Computed values

MnHfF6 (manganese hafnium fluoride) (space group Fm-3m, cubic), spins up-up-down-down; LDA; magnetization M: 0.00 Bohr magnetons per atom
Ni-Cu compound Ni5Cu2 (space group Immm, orthorhombic); HSEsol; magnetization M: 0.59 Bohr magnetons per atom